Within HSE06, orthorhombic TiLa₂O₅ is found to have a free path beyond which half of the heat is carried at 300 K by the Boltzmann equation in HSE06 of 19.7 nm, a share of the heat-carrying phonons' scattering that is by four-phonon collisions at 300 K by the Boltzmann equation in HSE06 of 10.2 % and a rise in the lattice thermal conductivity in HSE06 at 300 K with one isotope of each element of 0.2 %.